Calculated properties

According to r2SCAN, KCdZn2B2O6F [P-31c, trigonal] has a root-mean-square displacement of K along one axis at 298 K of 0.135 Å, a root-mean-square displacement of Cd along one axis at 298 K of 0.087 Å, a root-mean-square displacement of Zn along one axis at 298 K of 0.089 Å, a root-mean-square displacement of B along one axis at 298 K of 0.085 Å, a root-mean-square displacement of O along one axis at 298 K of 0.104 Å and a root-mean-square displacement of F along one axis at 298 K of 0.160 Å.

At the r2SCAN level, ordered Hf0.5Zr0.5O2 [Cmmm, orthorhombic] shows a constant-volume temperature coefficient of the bandgap at 300 K of -0.48 meV/K, a band gap ZPR at fixed lattice parameters of -519 meV and a constant-volume vibrational band-gap renormalisation at 300 K of -588 meV.

At the HSE06+SOC level, p-type transport in ScCuTe2 [C2/m, monoclinic] shows a thermopower at 600 K for a doping level of 1e+18 cm⁻³ of 375 μV/K, a thermopower at 600 K for a doping level of 1e+19 cm⁻³ of 280 μV/K and a thermopower at 600 K for a doping level of 1e+20 cm⁻³ of 130 μV/K.

According to r2SCAN+SOC, electrons in α-AlF3 [R-3c] has a max. power factor/τ (T = 300 K) of 3.1 ×10¹⁰ W/(m K² s), a max. power factor/τ (T = 600 K) of 8.7 ×10¹⁰ W/(m K² s) and a max. power factor/τ (T = 900 K) of 16 ×10¹⁰ W/(m K² s).

At the r2SCAN+U and HSE06 level, MoInSr2O6 [P21/c, monoclinic] shows a wavenumber of the most intense infrared band of 583 cm^-1, an I_IR of the strongest band of 1591 km/mol, a total integrated IR intensity of 11102 km/mol and a highest LO frequency of the IR-active modes of 754 cm^-1.

According to r2SCAN, AlAuY [Pnma, orthorhombic] (remark: without LO-TO splitting) has a top zone-centre optical mode of 303 cm^-1.

According to r2SCAN, Chevrel-phase Mo3Te4 (evaluated at temperature T = 600 K) (remark: metallic, and in good metals electrons carry most of the heat; the lattice part leaves out scattering by electrons, so may be too high) has a lattice thermal conductivity κ_L of an individual 100 nm crystallite along the a axis of 1.4 W/m-K, a κ_L along b in a single 100 nm grain of 1.4 W/m-K and a lattice contribution to the thermal conductivity along c within one grain of size 100 nm of 1.4 W/m-K.

According to r2SCAN, Sn2PtRuNb2 [I-42d, tetragonal] (evaluated at temperature T = 600 K) has a lattice thermal conductivity of 5.7 W/m-K, a phonon thermal conductivity of the isotopically pure crystal of 5.8 W/m-K, a κ_L at 100 nm grain size of 3.7 W/m-K, a lattice contribution to the thermal diffusivity of 2.8 mm²/s, a constant-volume heat capacity of 2.05 MJ/(m³ K) and a heat-capacity-weighted anharmonic linewidth (% of frequency) of 0.99.

At the r2SCAN+rVV10 level, Mg(NO3)2·2H2O [P21/c] shows an atomic volume of 9.4 Å3/atom.

At the HSE06+SOC level, electrons in Cu4TiS4 [I-42m] shows a thermopower at 900 K for a doping level of 1e+18 cm⁻³ of -762 μV/K, a thermopower at 900 K for a doping level of 1e+19 cm⁻³ of -563 μV/K, a thermopower at 900 K for a doping level of 1e+20 cm⁻³ of -367 μV/K and a thermopower at 900 K for a doping level of 1e+21 cm⁻³ of -184 μV/K.

At the r2SCAN level, wolframite-type gallium niobate (evaluated at temperature T = 300 K) shows a lattice thermal conductivity κ_L of an individual 100 nm crystallite along the a axis of 5.7 W/m-K, a κ_L along b in a single 100 nm grain of 3.8 W/m-K and a lattice contribution to the thermal conductivity along c within one grain of size 100 nm of 6.8 W/m-K.

At the HSE06+SOC level, Bi2S3 (bismuth trisulfide) [R-3m, rhombohedral] shows an intrinsic a-axis thermopower at 300 K of -600 μV/K, an intrinsic a-axis thermopower at 600 K of -300 μV/K, an intrinsic a-axis thermopower at 900 K of -212 μV/K, a Seebeck coefficient S_c of the undoped material at 600 K of 341 μV/K and a Seebeck coefficient S_c of the undoped material at 900 K of 401 μV/K.